Calculated properties

With r2SCAN, we obtain for iron replacing chromium in V3Cr [P4/mmm, no. 123] (1/8 substitution) a lattice parameter a of 2.918 Å, a cell parameter along the c axis of 5.944 Å, a mean distance between the dopant and its 8 nearest neighbours of 2.502 Å and a relative change in mean atomic volume of -0.511 %.
With HSE06, we obtain for MnIr2Al3 [P4/mmm, no. 123] a computed band gap of 0.0 eV.
With HSE06, we obtain for a (110) slab of V4Mo5 [I4/mmm, no. 139] (12.9 Å thin film) a computed band gap of 0.0 eV.
With PBEsol, we obtain for Cd substituting for Ti in D019 Ti3In [P63/mmc] (1 in 18) a D(E) averaged from about 0.4 eV below to about 0.4 eV above EF of 1.241 states/eV per atom.
With rVV10, we obtain for a 2D sheet of NbW4S8Se2 [Cm, no. 8] (1-layer) an E_f of -0.8 eV per atom.
Calculations on a neutral vacant sulfur site (next to 2 Cu and 2 Pt) in PtCuPS2 [Cmc2_1, no. 36] (supercell size: 30 atoms, reference: pure elements) with HSE06 (remark: doubtful: it includes the strain energy of another functional's geometry) yield an energy of formation of 2.0 eV.
Calculations on Sc2GaAl5N8 [Cm, no. 8] with DD-r2SCANH yield a computed largest spacing between adjacent energy levels near the Fermi level of 5.479 eV and a computed energy of the lowest unoccupied state relative to the highest occupied state of 5.479 eV.
With HSE06, we obtain for the (101) surface of Ru2PtAl3 [P4/mmm] (5.7 Å film) (remark: doubtful: it includes the strain energy of another functional's geometry) a surface formation energy of 2.7 J m-2.
With SCAN+rVV10, we obtain for Rh2BiPS2 [P21] a directional harmonic mean hole mass ⟨1/mh*⟩⁻¹ of 0.466 m₀ and a 50th-percentile optical transition energy of 2.939 eV.
With r2SCAN, we obtain for a (001) slab of PtCu5 [P2/m, no. 10] (12.5 Å thin film) a mean NN distance of 2.526 Å, a geometric slab thickness excluding atomic radii of 10.47 Å and a closest atom–atom distance of 2.491 Å.
With r2SCAN+D3(BJ)-ATM, we obtain for a (010) slab of ScBi2S4Cl [C2/m, no. 12] (5.9 Å thin film) an ionization energy of 5.7 eV.
With r2SCAN, we obtain for PdNiSb4 [P21/c] a computed band gap of 0.0 eV.
Calculations on TaAs2 [I4/mmm, no. 139] with PET-OMat-S (machine-learned potential) yield a shear modulus (VRH average) of 81.25 GPa, an E_VRH of 200.3 GPa, a stiffness matrix element C11 of 243.0 GPa, a stiffness matrix element C12 of 70.74 GPa, a stiffness matrix element C13 of 76.52 GPa and a stiffness matrix element C33 of 195.1 GPa.
Calculations on ScInGaCrO6 [R3, no. 146] with PBEsol+DMFT yield a computed band gap of 2.7 eV.
Calculations on a (100) slab of ordered GaP0.2Sb0.8 [Imm2, no. 44] (4.2 Å thin film) with LDA (remark: doubtful: it includes the strain energy of another functional's geometry) yield a surface formation energy of 0.6 J m-2.
With HSE06, we obtain for molybdenum replacing tungsten in Zr2W2C3 [R-3m, no. 166] (1/8 substitution) a ΔE_sub of -0.1 eV.